DFT results

orthorhombic Cd2OSe(110) slab (Cmc21), film thickness 7.2 Å
functional: r2SCAN
remark: doubtful: the cells may differ in a second way, such as a distortion that only some of them made, so their differences needn't come from the stated change
IP: 6.05 eV

cubic NaO3Cl
functional: HSE06
remark: doubtful
E_f: -0.63 eV/atom
experimental value: formation enthalpy -365.8 kJ/mol (298 K)

HfAu4Ga, thin (100)-oriented layer, film thickness ca. 7 Å, Miller indices {110} referred to the underlying tetragonal lattice
functional: HSE06
remark: doubtful
density of electronic states g(E) within roughly 0.2 eV on either side of the Fermi level: 0.367 states/eV per atom

tetragonal IrNi2(001) slab (I4/mmm), film thickness 15.4 Å
functional: r2SCAN
theoretical Eg: 0.00 eV

tetragonal USbTe (P4/nmm), neutral H at an interstitial site (H_{i}), 24-atom cell, chemical potentials of the pure elements
functional: PBEsol
formation energy E_f: 0.33 eV

Pb3O4 (P42/mbc), Ag substituting for Pb (3-fold site), 1 in 12
functional: HSE06
substitution energy E_sub: 3.37 eV

tetragonal CuCo3Al2 (P4/mmm)
functional: HSE12s
remark: doubtful: the cell isn't fully relaxed
theoretical Eg: 0.00 eV

monoclinic TiCu7Al5 (C2), Zn replacing Al (Zn_{Al}) (next to 6 Cu), 1 out of 10
functional: r2SCAN
lattice parameter a: 9.693 Å
b: 8.448 Å
length of lattice vector c: 4.847 Å
mean dopant-site bond length (CN = 6): 2.477 Å
relative change in mean atomic volume: -0.260 %

orthorhombic Au2AlGaS4 (I222)
functional: r2SCAN+D3(BJ)
E_f: -0.73 eV/atom

CaCoCuGe2 (I-4m2), neutral Ge-on-Cu antisite, 25-atom cell, from the pure elements
functional: PET-OMat-S (machine-learned potential)
formation energy E_f: 0.73 eV

cubic SrIrSi(001) slab (P213), film thickness 12.9 Å
functional: HSEsol
density of electronic states g(E) within roughly 0.2 eV on either side of the Fermi level: 0.387 states/eV per atom

Nb4Al3 (Cmmm), Zn substituting for Al, 1 in 12
functional: r2SCAN+SOC
density of electronic states g(E) within roughly 0.4 eV on either side of the Fermi level: 0.727 states/eV per atom

orthorhombic K2Au2ZrTe4 (C222)
functional: r2SCAN
hole effective mass (harmonic mean over directions): 0.701 m_0
isotropic shear modulus μ (Hill approximation): 9.83 GPa
Young's modulus E in the Hill approximation: 26.09 GPa
ν (Hill average): 0.327
polycrystalline longitudinal elastic wave velocity vl: 2.522 km/s
speed of sound (shear waves, polycrystal): 1.280 km/s

CaAg2S2 (P-3m1)
functional: HSE06
theoretical Eg (direct): 1.841 eV

tetragonal YFeIrSi2(100) slab (I-4m2), film thickness 4.0 Å
functional: HSE06
net spin moment: 0.57 μB/atom

Ba3Sr3S2Te2Se2 (P2/m)
functional: PBEsol
average volume per atom: 33.9 Å^3/atom

monoclinic KGeF3(010) slab (P21/m), film thickness 11.2 Å
functional: LDA
electron affinity: 1.88 eV

rhombohedral Pt2Cu (R-3m)
functional: PET-OMAD-S (machine-learned potential)
average volume per atom: 14.0 Å^3/atom

hexagonal TmH3 (thulium(III) hydride) (P63/mmc), (0001) surface plane, film thickness 12.8 Å
functional: PBEsol
remark: doubtful: the run may have ended in a false, metastable or unconverged electronic or spin state
surface energy: 0.85 J m⁻²

orthorhombic CaCu2O4 (Pmna), P replacing O (P_{O}) (site 1 of 2), 1 out of 16
functional: LDA
total magnetic moment per cell: 1 μB
highest spin magnetic moment among all atomic sites: 0.439 μB

monoclinic La3Sc3As2S (Cm)
functional: HSE06
average volume per atom: 25.8 Å^3/atom

V2Al3, thin (100)-oriented layer, ~9 Å thick ({310} of the parent cubic lattice)
functional: HSE06
theoretical Eg: 0.00 eV

triclinic Cs4FeO3 (P-1), neutral native O interstitial (O_{i}), 32-atom host supercell
functional: HSE06
theoretical highest occupied to lowest unoccupied eigenvalue gap: 1.636 eV
total magnetic moment per cell: 16 μB
highest spin magnetic moment among all atomic sites: 4.010 μB

tetragonal GaAl4As2Sb3(100) slab (I-4m2), film thickness 6.3 Å
functional: HISS
theoretical Eg (direct): 1.078 eV

CaMgAl (P-62m), (10-10) surface, 20.3 Å film
functional: SG4
remark: doubtful: it includes the strain energy of another functional's geometry
surface energy: 1.01 J m⁻²

rhombohedral Hf4Ti3CN6 (R3m), S replacing N (S_{N}) (site 2 of 6), dopant: S, 16.7%
functional: optB86b-vdW
density of electronic states g(E) within roughly 0.4 eV on either side of the Fermi level: 0.385 states/eV per atom

Ru5Pt4 (I4/mmm), (110) surface, 11.5 Å film
functional: r2SCAN+SOC
work function: 5.22 eV

rhombohedral La2CoCuO6 (R-3)
functional: PBEsol
C13: 130.5 GPa
C33: 288.3 GPa
C44: 60.01 GPa
highest spin magnetic moment among all atomic sites: 0.850 μB
ν (Hill average): 0.363
polycrystalline longitudinal elastic wave velocity vl: 5.860 km/s

Heusler MnCo2Si, Ga replacing Si (Ga_{Si}), 1 out of 8
functional: HSE06
density of electronic states g(E) within roughly 0.4 eV on either side of the Fermi level: 0.339 states/eV per atom
spin polarisation of the electronic states near the Fermi level: 8.02 %
total magnetic moment per cell: 40.12 μB
highest spin magnetic moment among all atomic sites: 3.482 μB

Ag2InSe2S (Cc), (010) surface, 12.5 Å film
functional: LDA
remark: doubtful: it includes the strain energy of another functional's geometry
surface energy: 0.56 J m⁻²

Ni6SnSe2 (I4mm), (100) surface, 7.3 Å film
functional: SevenNet-0 (machine-learned potential)
surface energy: 0.85 J m⁻²

rhombohedral LiLuTe2(11-20) slab (R-3m), film thickness 10.5 Å
functional: vdW-DF2
electron affinity: 3.82 eV